Computed values

Crystal; Space group; Functional; Remark; Formation energy [eV per atom]
Li2GaAlO4; C2/m; r2SCAN; doubtful: it includes the strain energy of another functional's geometry; -2.60